{"compound": "ZrPd2CoO6", "space_group": "Imma", "method": "r2SCAN+U", "remark": "the magnetic order is undecided", "magnetization M [μ_B/atom]": 0.11}
{"compound": "La2MoO6", "space_group": "P21/c", "method": "r2SCAN meta-GGA", "magnetization M [μ_B/atom]": 0.00}
{"compound": "NiTcO3", "space_group": "R-3", "method": "r2SCAN+U", "remark": "the magnetic order is undecided", "magnetization M [μ_B/atom]": 0.00}
{"compound": "W2SiO6", "space_group": "R3m", "method": "r2SCAN meta-GGA", "magnetization M [μ_B/atom]": 0.00}
{"compound": "NiTi2V2N3", "space_group": "Pmmn", "method": "r2SCAN meta-GGA", "magnetization M [μ_B/atom]": 0.01}
{"compound": "Zn2Sc2S5", "space_group": "I4/mmm", "method": "r2SCAN+rVV10", "magnetization M [μ_B/atom]": 0.00}
{"compound": "MnNb3P4", "space_group": "P-6m2", "method": "r2SCAN+rVV10", "remark": "the magnetic order is undecided", "magnetization M [μ_B/atom]": 0.46}
{"compound": "NH4FeMo2O8", "space_group": "Pnma", "method": "r2SCAN+U", "magnetization M [μ_B/atom]": 0.00}
{"compound": "Ge3As2Se3", "space_group": "P21", "method": "r2SCAN+rVV10", "magnetization M [μ_B/atom]": 0.00}
{"compound": "Zr5Mn2O12", "space_group": "P-1", "method": "r2SCAN+U", "magnetization M [μ_B/atom]": 0.00}
{"compound": "FeCuBaF6", "space_group": "Pnma", "method": "r2SCAN+U", "remark": "the magnetic order is undecided", "magnetization M [μ_B/atom]": 0.56}
{"compound": "GeMo2N4", "space_group": "Aea2", "method": "r2SCAN meta-GGA", "magnetization M [μ_B/atom]": 0.00}